When TiNi5As in P4/mmm is calculated with r2SCAN, the mean density of states in a window of roughly ±0.2 eV centred on EF is 0.445 states/eV per atom.